Ti8CN7 in Cmmm, No. 65 by PBE -> electronic density of states near the Fermi level (within about 0.4 eV) 0.401 states/eV per atom
MnFeCo3Ni3 in P-4m2, No. 115 by WC -> net spin moment 1.35 μ_B/atom
HfTi6N7 in I4/mmm, No. 139, -2% (001) biaxial strain by r2SCAN -> atomic volume 9.6 Å^3/atom
Zn2SSe in P-4m2 by PBEsol -> K0 71 GPa